First-principles data

r2SCAN predicts that Bi2InO6 (P321) has a 6s-projected electron count per Bi site in the occupied bands of 1.2, a centre of gravity of the occupied Bi 6s states with respect to the Fermi energy of -9.50 eV, a 6p-projected electron count per Bi site in the occupied bands of 1.1, a centre of gravity of the occupied Bi 6p states with respect to the Fermi energy of -4.82 eV, a 5s-projected electron count per In site in the occupied bands of 0.5 and a centre of gravity of the occupied In 5s states with respect to the Fermi energy of -5.72 eV. r2SCAN predicts that YNiSn4 (Cmmm) has a 4d-projected electron count per Y site in the occupied bands of 2.2, a centre of gravity of the occupied Y 4d states with respect to the Fermi energy of -2.34 eV, a 3d-projected electron count per Ni site in the occupied bands of 9.0, a centre of gravity of the occupied Ni 3d states with respect to the Fermi energy of -2.31 eV, a 5s-projected electron count per Sn site in the occupied bands of 1.4 and a centre of gravity of the occupied Sn 5s states with respect to the Fermi energy of -7.63 eV. r2SCAN predicts that Th2Hg (I4/mcm) has a 6d-projected electron count per Th site in the occupied bands of 3.1, a centre of gravity of the occupied Th 6d states with respect to the Fermi energy of -1.26 eV, a 5f-projected electron count per Th site in the occupied bands of 0.4, a centre of gravity of the occupied Th 5f states with respect to the Fermi energy of -0.77 eV, a 5d-projected electron count per Hg site in the occupied bands of 9.8 and a centre of gravity of the occupied Hg 5d states with respect to the Fermi energy of -7.78 eV. r²SCAN+U+rVV10 predicts that FrBiMnCl6 (P312) has a 6s-projected electron count per Bi site in the occupied bands of 2.0, a centre of gravity of the occupied Bi 6s states with respect to the top of the valence band of -8.96 eV, a 6p-projected electron count per Bi site in the occupied bands of 1.8, a 3d-projected electron count per Mn site in the occupied bands of 5.2, a centre of gravity of the occupied Mn 3d states with respect to the top of the valence band of -2.50 eV and a 3p-projected electron count per Cl site in the occupied bands of 5.6. r2SCAN predicts that HoPdSn (Pnma) has a 5p-projected electron count per Sn site in the occupied bands of 3.0 and a centre of gravity of the occupied Sn 5p states with respect to the Fermi energy of -2.69 eV. r2SCAN predicts that CaGa2GeO6 (C2/c) has a 4s-projected electron count per Ga site in the occupied bands of 0.5, a centre of gravity of the occupied Ga 4s states with respect to the top of the valence band of -5.44 eV, a 4p-projected electron count per Ga site in the occupied bands of 0.8, a centre of gravity of the occupied Ga 4p states with respect to the top of the valence band of -3.30 eV, a 4s-projected electron count per Ge site in the occupied bands of 0.6 and a centre of gravity of the occupied Ge 4s states with respect to the top of the valence band of -7.13 eV. r2SCAN gives rock-salt AgBr (Fm-3m) a 4d-projected electron count per Ag site in the occupied bands of 9.9, a centre of gravity of the occupied Ag 4d states with respect to the top of the valence band of -2.51 eV, a 4p-projected electron count per Br site in the occupied bands of 5.5 and a centre of gravity of the occupied Br 4p states with respect to the top of the valence band of -2.96 eV. r2SCAN gives FrGa(SO4)2 (P-3) a 4s-projected electron count per Ga site in the occupied bands of 0.5, a centre of gravity of the occupied Ga 4s states with respect to the top of the valence band of -8.52 eV, a 4p-projected electron count per Ga site in the occupied bands of 0.9, a centre of gravity of the occupied Ga 4p states with respect to the top of the valence band of -6.58 eV, a 3p-projected electron count per S site in the occupied bands of 1.2 and a centre of gravity of the occupied S 3p states with respect to the top of the valence band of -6.03 eV. r²SCAN+rVV10 gives C16H11F3N2O3 (P-1) a 2p-projected electron count per C site in the occupied bands of 2.7, a centre of gravity of the occupied C 2p states with respect to the top of the valence band of -5.29 eV, a 1s-projected electron count per H site in the occupied bands of 0.7, a centre of gravity of the occupied H 1s states with respect to the top of the valence band of -5.91 eV, a 2p-projected electron count per O site in the occupied bands of 4.3 and a centre of gravity of the occupied O 2p states with respect to the top of the valence band of -4.53 eV. r2SCAN predicts that Zr3Cu4 (I4/mmm) has a 4d-projected electron count per Zr site in the occupied bands of 3.2, a centre of gravity of the occupied Zr 4d states with respect to the Fermi energy of -1.92 eV, a 3d-projected electron count per Cu site in the occupied bands of 9.7 and a centre of gravity of the occupied Cu 3d states with respect to the Fermi energy of -3.43 eV. r2SCAN gives Fe19GaN5 (P4/m) a 3d-projected electron count per Fe site in the occupied bands of 6.6, a centre of gravity of the occupied Fe 3d states with respect to the Fermi energy of -3.00 eV, a 4s-projected electron count per Ga site in the occupied bands of 1.3, a centre of gravity of the occupied Ga 4s states with respect to the Fermi energy of -7.85 eV, a 4p-projected electron count per Ga site in the occupied bands of 2.7 and a centre of gravity of the occupied Ga 4p states with respect to the Fermi energy of -3.89 eV. r2SCAN gives Ba3Gd4O9 (R32) a 2p-projected electron count per O site in the occupied bands of 5.0 and a centre of gravity of the occupied O 2p states with respect to the top of the valence band of -1.34 eV.